Simulation summary

Calculations on the titanium interstitial (Ti_i) in diamond cubic silicon [Fd-3m] (charge 0, spin 1, about C3v symmetry) with r2SCAN on HSE06 geometries (remark: the ground state is unsure) yield a total spin population on the Si atoms of 0.91 electrons and a total spin population on the Ti atoms of 1.09 electrons.